Computed values

sodalite-type Al6Cd4O12S, -3% uniaxial strain along [111], other dimensions held / PBE / ΔE vs. the undeformed cell: 6.943 meV per atom / σ (uniaxial, tension positive): -4.534 GPa
scandium copper indium oxide ScCu2InO4 in C2/m, No. 12, -1.5% uniaxial strain along [001] / PBEsol / ΔE vs. the undeformed cell: 1.377 meV per atom / σ (uniaxial, tension positive): -2.002 GPa
indium gallium aluminum arsenide InGa4AlAs6 in P3m1, No. 156, -1.5% uniaxial strain along [0001] / PBEsol / ΔE vs. the undeformed cell: 2.316 meV per atom / σ (uniaxial, tension positive): -2.055 GPa
SnSiO4 in C2, No. 5, +1.5% uniaxial strain along [010] / PBEsol / ΔE vs. the undeformed cell: 0.294 meV per atom / σ (uniaxial, tension positive): 0.429 GPa
zirconium aluminum antimonide Zr10Al3Sb3 in P-62m, No. 189, +2.4% biaxial strain in the (0001) plane, other dimensions held / SevenNet-l3i5 (machine-learned potential) / ΔE vs. the undeformed cell: 17.62 meV per atom / mean in-plane stress (negative in compression): 5.047 GPa
tantalum titanium silicide Ta2TiSi6 in C222, No. 21, -1% uniaxial strain along [010] / MACE-MPA-0 (machine-learned potential) / ΔE vs. the undeformed cell: 1.623 meV per atom / σ (uniaxial, tension positive): -3.653 GPa
barium zirconium titanium oxide Ba2ZrTiO6 in Pmm2, No. 25, +3% biaxial strain in the (001) plane / PET-MAD-S 1.6 (machine-learned potential) / ΔE vs. the undeformed cell: 23.57 meV per atom / mean in-plane stress (negative in compression): 8.533 GPa
thallium indium gallium selenide Tl2InGaSe4 in I-42m, No. 121, +4.5% uniaxial strain along [001] / SevenNet-0 (machine-learned potential) / ΔE vs. the undeformed cell: 9.558 meV per atom / σ (uniaxial, tension positive): 2.397 GPa
hafnium titanate in Pc, No. 7, +0.5% biaxial strain in the (001) plane / PET-OMat-S (machine-learned potential) / ΔE vs. the undeformed cell: 0.558 meV per atom / mean in-plane stress (negative in compression): 1.555 GPa
zincblende indium monoarsenide, -4.5% biaxial strain in the (001) plane / PBEsol+D3 / ΔE vs. the undeformed cell: 28.46 meV per atom / mean in-plane stress (negative in compression): -3.822 GPa
NaLaHf2O6 in I-42m, +1% uniaxial strain along [001] / SevenNet-l3i5 (machine-learned potential) / ΔE vs. the undeformed cell: 1.192 meV per atom / σ (uniaxial, tension positive): 2.786 GPa
BaSrHf2O6 in P4/mmm, +1.5% shear strain between [110] and [001] / PBE / ΔE vs. the undeformed cell: 0.853 meV per atom / stress in shear: 1.279 GPa
scandium orthoaluminate in R3, No. 146, -1% biaxial strain in the (0001) plane / PBEsol / ΔE vs. the undeformed cell: 2.915 meV per atom / mean in-plane stress (negative in compression): -4.545 GPa
Zr-Co-Bi compound ZrCoBi in F-43m, No. 216, -1.5% uniaxial strain along [110] / r2SCAN / ΔE vs. the undeformed cell: 2.312 meV per atom / σ (uniaxial, tension positive): -2.467 GPa
magnesium zinc oxide MgZn3O4 in Pm, No. 6, -0.75% biaxial strain in the (010) plane / rigid-ion Morse (force field) / ΔE vs. the undeformed cell: 0.870 meV per atom / mean in-plane stress (negative in compression): -1.570 GPa
InAl3O6 in R3, +1.6% biaxial strain in the (0001) plane / PBEsol / ΔE vs. the undeformed cell: 7.091 meV per atom / mean in-plane stress (negative in compression): 7.615 GPa
Sn3Ge4Si3 in Cm, No. 8, -3% biaxial strain in the (001) plane, other dimensions held / MACE-MPA-0 (machine-learned potential) / ΔE vs. the undeformed cell: 20.47 meV per atom / mean in-plane stress (negative in compression): -4.632 GPa
LT-PtTiGe, +1.6% uniaxial strain along [001] / PBEsol / ΔE vs. the undeformed cell: 1.434 meV per atom / σ (uniaxial, tension positive): 1.806 GPa
magnesium cadmium zinc oxide Mg2CdZnO4 in P4mm, No. 99, +1.6% uniaxial strain along [110] / MACE-MPA-0 (machine-learned potential) / ΔE vs. the undeformed cell: 0.958 meV per atom / σ (uniaxial, tension positive): 1.675 GPa
indium gallium aluminum oxide In2GaAlO6 in P-6m2, No. 187, -2.25% biaxial strain in the (0001) plane / PBE / ΔE vs. the undeformed cell: 12.13 meV per atom / mean in-plane stress (negative in compression): -7.567 GPa
cubic BaTiO3 in Pm-3m, +3% biaxial strain in the (001) plane / PET-OMAD-S (machine-learned potential) / ΔE vs. the undeformed cell: 21.18 meV per atom / mean in-plane stress (negative in compression): 8.581 GPa
barium strontium titanium oxide Ba2SrTi3O9 in Amm2, No. 38, -0.8% biaxial strain in the (001) plane / PBEsol / ΔE vs. the undeformed cell: 2.019 meV per atom / mean in-plane stress (negative in compression): -3.020 GPa
alpha-trisilicon tetranitride, -1% biaxial strain in the (0001) plane / PET-MAD-S 1.6 (machine-learned potential) / ΔE vs. the undeformed cell: 3.136 meV per atom / mean in-plane stress (negative in compression): -4.858 GPa
InAlO3 in R3c, +4.5% biaxial strain in the (11-20) plane, other dimensions held / PET-MAD-S 1.6+D3(BJ) (machine-learned potential) / ΔE vs. the undeformed cell: 49.78 meV per atom / mean in-plane stress (negative in compression): 15.79 GPa
hexagonal Laves phase Fe2Nb, +2% biaxial strain in the (0001) plane, other dimensions held / MEAM (force field) / ΔE vs. the undeformed cell: 13.69 meV per atom / mean in-plane stress (negative in compression): 7.639 GPa
Mn2PAs in Pmc21, +1.5% biaxial strain in the (001) plane, other dimensions held / PBE (remark: doubtful) / ΔE vs. the undeformed cell: 5.593 meV per atom
MgZnO2 in R-3m, -1% uniaxial strain along [0001] / CHGNet 0.3.0 (machine-learned potential) / ΔE vs. the undeformed cell: 0.666 meV per atom / σ (uniaxial, tension positive): -2.066 GPa
InSbSeTe2 in R3m, No. 160, -3% biaxial strain in the (0001) plane / PET-MAD-S 1.6+D3(BJ) (machine-learned potential) / ΔE vs. the undeformed cell: 13.84 meV per atom / mean in-plane stress (negative in compression): -2.510 GPa
magnesium cadmium zinc oxide Mg2Cd2Zn3O7 in R3m, No. 160, +2.4% biaxial strain in the (0001) plane, other dimensions held / PBE / ΔE vs. the undeformed cell: 10.64 meV per atom / mean in-plane stress (negative in compression): 5.232 GPa
GaAsP2Se6 in P21, No. 4, +1% biaxial strain in the (100) plane / PBEsol / ΔE vs. the undeformed cell: 0.422 meV per atom / mean in-plane stress (negative in compression): 0.338 GPa
Al2PAs in R3m, No. 160, -3% uniaxial strain along [0001] / GFN1-xTB (tight binding) / ΔE vs. the undeformed cell: 6.796 meV per atom / σ (uniaxial, tension positive): -3.356 GPa
HgZnS2 in P63mc, +0.8% uniaxial strain along [11-20] / Stillinger-Weber (force field) / ΔE vs. the undeformed cell: 0.382 meV per atom / σ (uniaxial, tension positive): 0.685 GPa